DFT results

1. gaseous SiCl(NHMe)⁺, doublet, cation of: chloro(methylamido)silicon: ωB97X-D3(BJ) Si–Cl interatomic distance 1.973 angstrom, Si–N interatomic distance 1.640 angstrom, Cl–Si–N interatomic angle 121 degrees